Computed values

Within transition-state theory on rev-vdW-DF2//r2SCAN+rVV10, tetrakis(dimethylamido)hafnium adsorbed on a full inhibitor layer of aniline (bound by aniline → C6H6N* + ½ H2; 4.0 per nm²), less one molecule per cell, on (2×2)-O/Ru(0001) with 1/4 ML of O at hcp sites (10 Pa gas pressure, 1.76 nm² cell) (remark: not checked against measurements; with estimated vibrations) is found to have a log10(equilibrium coverage) of the molecularly adsorbed species at 250 °C, as a fraction of sites and with reactions neglected of -7.4. MoCl5 adsorbed on a full inhibitor layer of (3-aminopropyl)triethoxysilane (bound by APTES → SiC7H18NO2* + C2H5O*; 1.3 per nm²) on clean W(110) (10 Pa gas pressure, 1.48 nm² cell) was studied in transition-state theory on optB88-vdW//r2SCAN+rVV10 (remark: not checked against measurements; the adsorbed precursor is ionized, so this holds only at about one per cell; the reference layer relaxed to a lower form; with estimated vibrations), where its log10(equilibrium coverage) of the molecularly adsorbed species at 400 °C, as a fraction of sites and with reactions neglected equals 0.0. H2 adsorbed on amorphous TiO₂ carrying chemisorbed O-Mo(PhEt)(PhEt·H)* (from Mo(PhEt)2 + O-H*, H added to one PhEt), 4.1 OH per nm² (10 Pa gas pressure, 1.46 nm² cell) was studied in transition-state theory on rev-vdW-DF2//r2SCAN+rVV10 (remark: not checked against measurements; one patch of a glass that a learned potential made; the precursor's own reaction is doubtful), where its log10(equilibrium coverage) of the molecularly adsorbed species at 250 °C, as a fraction of sites and with reactions neglected equals -7.0. Within transition-state theory on optB88-vdW//r2SCAN+rVV10, bis(hexafluoroacetylacetonato)copper adsorbed on a full inhibitor layer of (dimethylamino)trimethylsilane (bound by SiMe3(NMe2) + H* → SiC3H9* + C2H7N; 2.8 per nm²), less one molecule per cell, on amorphous SiO2 with 4.1 OH per nm² (1.45 nm² cell, gas at 10 Pa) (remark: not checked against measurements; one patch of a glass that a learned potential made; the slab has a lower form; with estimated vibrations) is found to have a log10(equilibrium coverage) of the molecularly adsorbed species at 250 °C, as a fraction of sites and with reactions neglected of -3.0. MoO2Cl2 adsorbed on a full inhibitor layer of bis(dimethylamino)dimethylsilane (bound by SiMe2(NMe2)2 + H* → SiC4H12N* + C2H7N; 2.0 per nm²) on amorphous MoO3 with 4.1 OH per nm² (a model of molybdenum's native oxide) (1.46 nm² cell, gas at 10 Pa) was studied in transition-state theory on optB88-vdW//r2SCAN+rVV10 (remark: not checked against measurements; one patch of a glass that a learned potential made; with estimated vibrations), where its log10(equilibrium coverage) of the molecularly adsorbed species at 400 °C, as a fraction of sites and with reactions neglected equals -8.5. Methoxo(methyl)bis(methylcyclopentadienyl)hafnium adsorbed on a full inhibitor layer of ethanol (bound by EtOH + OH* → C2H5O* + H2O; 5.9 per nm²), less one molecule per cell, on amorphous HfO₂ with 6.7×10¹⁴ OH/cm² (10 Pa gas pressure, 1.19 nm² cell) was studied in transition-state theory on optB88-vdW//r2SCAN+rVV10 (remark: not checked against measurements; one patch of a glass that a learned potential made; with estimated vibrations), where its log10(equilibrium coverage) of the molecularly adsorbed species at 250 °C, as a fraction of sites and with reactions neglected equals -3.9. Within transition-state theory on optB88-vdW//r2SCAN+rVV10, tetrakis(dimethylamido)hafnium adsorbed on a full inhibitor layer of butanethiol (bound by BuSH → C4H9S* + ½ H2; 5.0 per nm²), less one molecule per cell, on (2×1) oxygen-covered Mo(110) surface (½ ML in threefold sites) (10 Pa gas pressure, 1.82 nm² cell) (remark: not checked against measurements; the reference layer relaxed to a lower form; with estimated vibrations) is found to have a log10(equilibrium coverage) of the molecularly adsorbed species at 250 °C, as a fraction of sites and with reactions neglected of -7.0. Within transition-state theory on optB88-vdW//r2SCAN+rVV10, tricarbonyl(trimethylenemethane)ruthenium adsorbed on a full inhibitor layer of (dimethylamino)trimethylsilane (bound by SiMe3(NMe2) → SiC5H14N* + ½ H2; 2.0 per nm²) on clean Cu(100) (10 Pa gas pressure, 1.01 nm² cell) (remark: not checked against measurements; with estimated vibrations) is found to have a log10(equilibrium coverage) of the molecularly adsorbed species at 250 °C, as a fraction of sites and with reactions neglected of -7.3. Within transition-state theory on r2SCAN+rVV10, H2 adsorbed on TiN(111), with a full layer of O in the places of the next N, and H on one O in three, carrying the product of O-H* + RuCpEt(CO)2 → O-RuEt(CO)2* + CpH (0.93 nm² cell, gas at 10 Pa) (remark: not checked against measurements; the precursor's own reaction is doubtful) is found to have a log10(equilibrium coverage) of the molecularly adsorbed species at 250 °C, as a fraction of sites and with reactions neglected of -7.7. Within transition-state theory on rev-vdW-DF2//r2SCAN+rVV10, HfCl4 adsorbed on a full inhibitor layer of trimethoxy(propyl)silane (bound by Si(nPr)(OMe)3 + H* → SiC5H13O2* + CH4O; 2.0 per nm²), less one molecule per cell, on amorphous WO₃ surface bearing 4.1 OH groups per square nanometer, a model of the native oxide on W metal (10 Pa gas pressure, 1.46 nm² cell) (remark: not checked against measurements; one patch of a glass that a learned potential made; with estimated vibrations) is found to have a log10(equilibrium coverage) of the molecularly adsorbed species at 250 °C, as a fraction of sites and with reactions neglected of -1.1. H2 adsorbed on Si(100)-(2×1), with one H on each dimer atom, carrying the product of MoOF4 → MoOF4* (with new covalent bonds, with further changes of bonds) (10 Pa gas pressure, 1.18 nm² cell) was studied in transition-state theory on optB88-vdW//r2SCAN+rVV10 (remark: not checked against measurements; the precursor's own reaction is doubtful), where its log10(equilibrium coverage) of the molecularly adsorbed species at 250 °C, as a fraction of sites and with reactions neglected equals -9.0. Mo(CO)6 adsorbed on a full inhibitor layer of trimethoxy(phenyl)silane (bound by SiPh(OMe)3 + H* → SiC8H11O2* + CH4O; 1.8 per nm²) on amorphous Al₂O₃ with 7.2×10¹⁴ OH/cm² (10 Pa gas pressure, 1.11 nm² cell) was studied in transition-state theory on ωB97M-V//r2SCAN+rVV10 (remark: not checked against measurements; one patch of a glass that a learned potential made; the slab has a lower form; with estimated vibrations), where its log10(equilibrium coverage) of the molecularly adsorbed species at 250 °C, as a fraction of sites and with reactions neglected equals -6.4. Within transition-state theory on rev-vdW-DF2//r2SCAN+rVV10, HfCl4 adsorbed on a full inhibitor layer of (dimethylamino)trimethylsilane (bound by SiMe3(NMe2) → SiC5H14N* + ½ H2; 2.0 per nm²), less one molecule per cell, on clean Rh(111) (10 Pa gas pressure, 0.99 nm² cell) (remark: not checked against measurements; its electronic state is in doubt; r2SCAN+rVV10's magnetism here may be an artefact; with estimated vibrations) is found to have a log10(equilibrium coverage) of the molecularly adsorbed species at 250 °C, as a fraction of sites and with reactions neglected of 0.0. MoO2Cl2 adsorbed on a full inhibitor layer of octylphosphonic acid (bound by OctPO3H2 + NH2* → PC8H18O3* + NH3; 4.3 per nm²), less one molecule per cell, on a-Si₃N₄ with 4.3 NH₂/nm² and 4.3 NH/nm² (10 Pa gas pressure, 1.16 nm² cell) was studied in transition-state theory on rev-vdW-DF2//r2SCAN+rVV10 (remark: not checked against measurements; one patch of a glass that a learned potential made; the reference layer relaxed to a lower form; the slab has a lower form; with estimated vibrations), where its log10(equilibrium coverage) of the molecularly adsorbed species at 400 °C, as a fraction of sites and with reactions neglected equals -10.1. Within transition-state theory on rev-vdW-DF2//r2SCAN+rVV10, MoCl5 adsorbed on a full inhibitor layer of butylphosphonic acid (bound by BuPO3H2 → PC4H10O3* + ½ H2; 5.2 per nm²), less one molecule per cell, on clean c-TaN(100), distorted (10 Pa gas pressure, 1.54 nm² cell) (remark: not checked against measurements; each molecule is taken to wait as the bound ion; its electronic state is in doubt; the adsorbed precursor is ionized, so this holds only at about one per cell; the ideal slab's distortion is peculiar to this cell; the reference layer relaxed to a lower form; with estimated vibrations) is found to have a log10(equilibrium coverage) of the molecularly adsorbed species at 400 °C, as a fraction of sites and with reactions neglected of -0.1. Tricarbonyl(2,3-dimethylbutadiene)ruthenium adsorbed on amorphous InGaZnO4 with 6.9 OH per nm² (1.16 nm² cell, gas at 10 Pa) was studied in transition-state theory on HSE06-D3(BJ)//r2SCAN+rVV10 (remark: not checked against measurements; one patch of a glass that a learned potential made; the slab has a lower form), where its log10(equilibrium coverage) of the molecularly adsorbed species at 250 °C, as a fraction of sites and with reactions neglected equals -5.7. H2 adsorbed on a full inhibitor layer of 3-hexyne (bound by hexyne → C6H9* + H*; 2.6 per nm²) on bare C54-TiSi2(001) (1.57 nm² cell, gas at 10 Pa) was studied in transition-state theory on optB88-vdW//r2SCAN+rVV10 (remark: r2SCAN+rVV10 missed its lab check on layers' densities and losses; the slab has a lower form), where its log10(equilibrium coverage) of the molecularly adsorbed species at 250 °C, as a fraction of sites and with reactions neglected equals -10.3. Within transition-state theory on HSE06-D3(BJ)//r2SCAN+rVV10, H2 adsorbed on a-Ta₂O₅ (4.7 OH/nm²) bearing O-Ru(EtCp)* formed by O-H* + Ru(EtCp)(dmpd) → O-Ru(EtCp)* + Hdmpd (10 Pa gas pressure, 1.27 nm² cell) (remark: not checked against measurements; a bond of the adsorbed molecule is much longer than in the gas; one patch of a glass that a learned potential made; the precursor's own reaction is doubtful; the slab has a lower form) is found to have a log10(equilibrium coverage) of the molecularly adsorbed species at 250 °C, as a fraction of sites and with reactions neglected of -6.1. Bis(ethylcyclopentadienyl)ruthenium adsorbed on a full inhibitor layer of butylphosphonic acid (bound by BuPO3H2 → PC4H10O3* + H*; 2.8 per nm²) on wurtzite CoO(0001) with 5.7 bridging OH per nm² (a model of cobalt's native oxide) (1.40 nm² cell, gas at 10 Pa) was studied in transition-state theory on rev-vdW-DF2//r2SCAN+rVV10 (remark: not checked against measurements; this method nearly closes the oxide's gap; with estimated vibrations), where its log10(equilibrium coverage) of the molecularly adsorbed species at 250 °C, as a fraction of sites and with reactions neglected equals -6.8.